First-principles data

* HfFe4Pd (F-43m), +2.25% shear strain between [110] and [001]: DFT-r2SCAN lowest Γ-point phonon frequency excluding acoustic modes (imaginary reported as negative) 116.4 cm⁻¹
* cubic ScSrBa2 (F-43m, No. 216): MACE-MPA-0 (machine-learned potential) lowest Γ-point phonon frequency excluding acoustic modes (imaginary reported as negative) 52.34 cm⁻¹
* chalcopyrite CuGaTe2 (I-42d), +1% uniaxial strain along [100]: DFT-HSE06 lowest Γ-point phonon frequency excluding acoustic modes (imaginary reported as negative) 57.75 cm⁻¹
* rhombohedral ZnRh2Ba2 (R-3m, No. 166), -2.4% equibiaxial strain in (0001): DFT-PBEsol lowest Γ-point phonon frequency excluding acoustic modes (imaginary reported as negative) 26.95 cm⁻¹
* rhombohedral ordered In0.2Al0.8As0.8Sb0.2 (R3m, No. 160): PET-MAD-S 1.6+D3(BJ) (machine-learned potential) lowest Γ-point phonon frequency excluding acoustic modes (imaginary reported as negative) 39.58 cm⁻¹, isotropic average of the lattice thermal conductivity tensor at 300 K 24.33 W/m·K, κ_L perpendicular to c at 300 K 30.18 W/m·K, κ_ph ∥ c at 300 K 12.63 W/m·K, κ_l,avg (300 K, no isotope scattering) 24.47 W/m·K
* monoclinic Ti4CO (P2/m, No. 10): MACE-MPA-0 (machine-learned potential) lowest Γ-point phonon frequency excluding acoustic modes (imaginary reported as negative) 167.3 cm⁻¹
* hexagonal CoAuSe2 (P63/mmc, No. 194): DFT-PBEsol lowest Γ-point phonon frequency excluding acoustic modes (imaginary reported as negative) 25.92 cm⁻¹
* hexagonal barium silicide (P6/mmm, No. 191), under uniaxial strain of +1% in the [11-20] direction: BEEF-vdW lowest Γ-point phonon frequency excluding acoustic modes (imaginary reported as negative) -82.30 cm⁻¹